| formula | space group | method | bulk modulus [GPa] |
|---|---|---|---|
| InPt2Sc | Fm-3m | r2SCAN+rVV10 | 165 |
| Sc2GeS | R-3m | DFT-r2SCAN | 86 |